DFT results

Formula & Symmetry & System & Method & Remark & Defect formation energy [eV] \\
\hline
V$_2$Mo$_2$Al$_3$ & R$\bar{3}$m, rhombohedral & neutral v$_{Mo}$ defect, 28-atom supercell, elemental reference states & vdW-DF-C09 & doubtful: it includes the strain energy of another functional's geometry & 2.1 \\
Zn$_6$SeTe$_5$ & Pm, monoclinic & neutral V$_{Zn}$ defect (site 2 of 6), 24-atom supercell, elemental reference states & HSE06 & doubtful: it includes the strain energy of another functional's geometry & 3.3 \\